DFT results

Q: What does GGA-PBEsol give for Fe₃C (No. 167)?
A: The net moment is 1.30 μB per atom.
In experiments on Fe3C (cementite, Pnma), the saturation moment per atom is 1.2 μB (291 K, average per Fe atom at 18 C).

Task: estimate the r²SCAN result for SrNi₂P₂ (No. 139) (under biaxial strain of -1.2% in the (110) plane).
Answer: volume 16.6 Å³ per atom

Task: estimate the PET-MAD-S 1.6 (machine-learned potential) result for Zr₆GeSb₂ (No. 189) (42% unlike-species pairs, P6̄2m ordering).
Answer: volume 22.1 Å³ per atom

Task: estimate the DD-r2SCANH result for C₆H₂₈N₆S₆Ge₂ (No. 2) (in the unit cell of C₆H₂₈N₆S₆Sn₂).
Answer: computed smallest direct gap 5.088 eV